DFT results

Formula, Case, Method, Bond order (Wiberg) of the Al–N linkage to the departing fragment, IAO net charge q(Al) of the central atom [e], Leaving N atom charge (IAO) [e]
second transition state in the aqueous cleavage of the Al-N bond of Al(OH)2(H2O)-NHAl(OH)2(H2O) (a cluster model of AlN) by NH2OH (by its O), "3 further explicit waters, etchant at 1 mol/L, a path on which the metal first binds the new group; at this point: Al-N breaks", ωB97M-V/SMD//B3LYP-D4, 0.13, 1.50, -1.07